Q: What does r²SCAN+rVV10 give for Cd$_3$MnTe$_4$ [Pmm2, orthorhombic] (under biaxial strain of +3% in the (001) plane)?
A: The mean electron effective mass is 0.13 m_e.

Task: estimate the DFT-PBEsol result for Ni2CuSn [Ama2] (+0.5% biaxial strain in the (001) plane).
Answer: longest distance from Cu to its first shell of neighbours 2.804 Å and strain normal to the (001) plane -0.508 %

Q: What does DFT-HSE06 give for Hf$_2$ZrTiO$_8$ [C222, orthorhombic] (biaxially strained by +1.5% in the (001) plane, cell otherwise fixed)?
A: The calculated band gap is 4.6 eV.

Q: What does r²SCAN0 give for CdZnAsBr [R3m, rhombohedral]?
A: The calculated smallest direct gap is 0.743 eV.